{"formula": "hydroxylated monoclinic HfO2 (-111) facet with 2.3 terminal OH and 2.3 μ-OH groups per nm²", "case": "C atom (in C4H13HfN2O; bonded to 3 H and N; one of 4 alike) of the adsorbed product of the step O-Hf(NMe2)3* + H2O → O-Hf(NMe2)2(OH)* + HNMe2 (earlier: Hf(NMe2)4 binds at O-H and loses NMe2 as HNMe2), at a coverage of 0.76/nm²", "xc": "PBEsol ΔSCF on r2SCAN+rVV10 geometries", "remark": "not checked against measurements; the product may have lower forms", "core-level C 1s binding-energy shift (relative to C bonded to 3 H and N in gaseous Hf(NMe2)4, a mean over 8 such atoms) [eV]": -0.67}
{"formula": "adsorbate-free β-Si3N4(10-10)", "case": "C atom (bonded to 3 H and C) of intact adsorbed EtSH, at a coverage of 0.76/nm²", "xc": "HSE06 ΔSCF on r2SCAN+rVV10 geometries", "remark": "not checked against measurements", "core-level C 1s binding-energy shift (relative to C bonded to 3 H and C in gaseous EtSH) [eV]": 0.23}
{"formula": "(101) surface of α-cristobalite SiO2 with a single-silanol density of 4.9 nm⁻²", "case": "C atom (in C8H21N2Sn; bonded to 3 H and N; one of 4 alike) of the adsorbed product of the step O-H* + Sn(tBu)(NMe2)3 → O-Sn(tBu)(NMe2)2* + HNMe2, at a coverage of 0.61/nm²", "xc": "HSE06 ΔSCF on r2SCAN+rVV10 geometries", "remark": "not checked against measurements; the product may have lower forms", "core-level C 1s binding-energy shift (relative to C bonded to 3 H and N in gaseous Sn(tBu)(NMe2)3) [eV]": 0.55}
{"formula": "Ru(0001), with a full layer of H in fcc hollows", "case": "C atom (in C8H23N2Si; bonded to 3 H and C; 4.0 Å above the adsorbate-free surface's top heavy atom; one of 2 alike) of reacted SiH2(NEt2)2 (turned into C8H23N2Si (with H from the slab, on Ru)), coverage 0.63 per nm²", "xc": "r2SCAN ΔSCF on r2SCAN+rVV10 geometries", "remark": "not checked against measurements; other products may be lower; the hole is probably overscreened in this small cell", "core-level C 1s binding-energy shift (relative to C bonded to 3 H and C in gaseous SiH2(NEt2)2, after adding the adsorbate-free surface's work function) [eV]": 0.59, "final-state (screening) part of the C 1s shift (relative to C bonded to 3 H and C in gaseous SiH2(NEt2)2, after adding the adsorbate-free surface's work function) [eV]": -1.42}
{"formula": "a-Al2O3 functionalized with OH at 7.2 groups/nm²", "case": "C atom (bonded to 3 H and N; one of 4 alike) of intact adsorbed Zr(NEtMe)4, at a coverage of 0.45/nm²", "xc": "PBEsol ΔSCF on r2SCAN+rVV10 geometries", "remark": "not checked against measurements; one small patch, and a learned potential made the glass; the surface is metastable, as it has a lower form; at best metastable, as a reacted form is lower; a bond of the surface opens", "core-level C 1s binding-energy shift (relative to C bonded to 3 H and N in gaseous Zr(NEtMe)4, a mean over 4 such atoms) [eV]": -0.31}